Y3Sc3RhPbSi [P-6], -2.4% biaxial strain in the (0001) plane / MS2 (remark: doubtful: the average over energy may be far from the value at the Fermi level itself, and can even change the other way) / density of states within about 0.2 eV of the Fermi level: 1.018 states/eV per atom
CH3Cl [#36], at 4.5 GPa / vdW-DF3-opt2 / volume: 9 Å³/atom
TlSe-type In0.5Ga0.5Se, ε_biax = +3.6% in the (001) plane / optPBE-vdW / volume: 29 Å³/atom
C38H22 [#14], at 2 GPa / rVV10 (remark: doubtful: two programs disagree under rVV10) / hole mass (harmonic mean over directions): 2.453 m_e